Ni2ZrTiO6 (R3) by rigid-ion Morse (force field) → modulus of rigidity (Hill average) 73.84 GPa, Young's modulus (Voigt–Reuss–Hill average) 192.6 GPa, highest zone-center phonon frequency of the computed cell 800.0 1/cm, formation energy referenced to the R-3 phases of NiTiO3 and NiZrO3 2.813 meV/atom, Poisson's ratio νH in the Hill approximation 0.304, polycrystalline longitudinal sound velocity 7.033 km/s